DFT results

| Formula | System | Method | Remark | Uptake-rate ratio of hydrogen-passivated silicon to SiO<sub>2</sub> at 150 °C (log10 scale) | Uptake-rate ratio of hydrogen-passivated silicon to SiO<sub>2</sub> at 250 °C (log10 scale) | Uptake-rate ratio of hydrogen-passivated silicon to SiO<sub>2</sub> at 350 °C (log10 scale) |
|---|---|---|---|---|---|---|
| Si(100)-(2×1):H with one H per dimer atom versus amorphous SiO<sub>2</sub> with 4.1 OH nm⁻² | initial uptake of methoxo(methyl)bis(methylcyclopentadienyl)hafnium with no inhibitor, P<sub>prec</sub> = 10 Pa | transition-state theory on r²SCAN+rVV10 (no better than guessing on published processes) | this method missed its lab check on sticking probabilities; first steps on ideal surfaces, not a film's selectivity; one patch of a glass that a learned potential made; the reference surface relaxed to a lower form; the slab has a lower form; this approach missed its lab check on selectivity; uptake on H-terminated Si may be too low | -14.6 | -12.1 | -9.9 |